tetragonal KSrNb2O6 [P4/mmm] | r2SCAN+rVV10, from the optical spectrum | plasma energy of the free electrons: 3.84 eV
chalcopyrite AgAlTe2, temperature: 300, grain: 50, mass of: Al, mass: 92.3 | Boltzmann equation in r2SCAN, with Al's mass set to 92.3 | mean lattice thermal conductivity at 300 K by the Boltzmann equation in r2SCAN, with one element's mass changed: 1.85 W/(m K) | lattice thermal conductivity in its best direction at 300 K by the Boltzmann equation in r2SCAN, with one element's mass changed: 1.87 W/(m K) | lattice thermal conductivity in its worst direction at 300 K by the Boltzmann equation in r2SCAN, with one element's mass changed: 1.85 W/(m K) | ratio of the best direction's lattice thermal conductivity to the worst's at 300 K by the Boltzmann equation in r2SCAN, with one element's mass changed: 1.01 | mean lattice thermal conductivity with one isotope of each element at 300 K by the Boltzmann equation in r2SCAN, with one element's mass changed: 1.86 W/(m K) | mean width of the phonons, as a share of their frequency, at 300 K by the Boltzmann equation in r2SCAN, with one element's mass changed: 3.05 %